DFT results

DFT-PBEsol run on NpOSe (space group P4/nmm, tetragonal) finished: total magnetic moment per atom = 1.0 μ_B/atom
DFT-r2SCAN run on Fe2Al (space group I41/amd), (001) surface, 5.6 Å film finished: total magnetic moment per atom = 1.7 μ_B/atom
DFT (LDA) run on copper silver iridium bromide CuAgIrBr6 (space group R3, rhombohedral) finished: total magnetic moment per atom = 0.1 μ_B/atom
DFT-PBEsol run on intermetallic Ti5MnIr6 (space group P2/m, monoclinic), (001)-oriented surface, 13.2 Å thick film (remark: not the ground state) finished: total magnetic moment per atom = 0.3 μ_B/atom
DFT-r2SCAN run on vanadium oxide VO (space group P4/nmm, tetragonal), (001)-oriented surface, 8.9 Å thick film (remark: doubtful: this method may have relaxed the cell to another structure than the given one) finished: total magnetic moment per atom = 1.4 μ_B/atom
DFT-r2SCAN run on Co2Ni3As2, (010) film, about 11 Å thick (on the ordered crystal's own axes), with Mn for the outermost Co finished: total magnetic moment per atom = 0.8 μ_B/atom
HSE06+D3(BJ) run on PtSSe3V (space group Cm, monoclinic) finished: total magnetic moment per atom = 0.2 μ_B/atom
DFT (LDA) run on manganese vanadium silicide Mn3V3Si2 (space group Pn-3m, cubic) (remark: doubtful) finished: total magnetic moment per atom = 0.2 μ_B/atom
r²SCAN+rVV10 run on intermetallic TiVCoAl (space group F-43m, cubic) finished: total magnetic moment per atom = 0.8 μ_B/atom
DFT-r2SCAN run on intermetallic Pt4NiAg (space group P4/mmm, tetragonal), (110)-oriented surface, 7.8 Å thick film finished: total magnetic moment per atom = 0.3 μ_B/atom
vdW-DF2 run on hafnium chromium silicide HfCrSi (space group Pnma, orthorhombic), (100)-oriented surface, 13.3 Å thick film finished: total magnetic moment per atom = 0.3 μ_B/atom
DFT-r2SCAN run on Br3Cl3Cs2KMo (space group Fmm2, orthorhombic) finished: total magnetic moment per atom = 0.3 μ_B/atom
DFT-PBEsol run on intermetallic Ti2Co7, (001)-cut slab, thickness of about 12 Å, with substitution of the outermost Co by Ir finished: total magnetic moment per atom = 0.6 μ_B/atom
DFT-PBEsol run on CCo4Fe2Ge2, (101)-cut slab, roughly 12 Å in thickness, a {111} face of the cubic parent, outermost cobalt substituted with iridium finished: total magnetic moment per atom = 0.3 μ_B/atom
DFT-r2SCAN run on Cr4ZnC2P (space group P-6m2), (11-20) surface, 4.3 Å film finished: total magnetic moment per atom = 0.4 μ_B/atom
DFT-PBEsol run on intermetallic Cr5MnRh6 (space group Cmmm, orthorhombic) (remark: not the ground state; doubtful) finished: total magnetic moment per atom = 0.1 μ_B/atom